GGA-PBE run on Ba2SrTi3O9 [P-3m1, trigonal] finished: volume = 13 Å3/atom